Formula; Symmetry; Case; Functional; Remark; Result
VRuIrGa; F-43m, cubic; pressurized to 4.5 GPa; MACE-MPA-0 (machine-learned potential); -; volume 13 Å³/atom
RbAgH3; I4/mmm, tetragonal; -; PET-OMat-S (machine-learned potential); without LO-TO splitting; maximum zone-center phonon frequency (no LO-TO splitting) 1542 cm^-1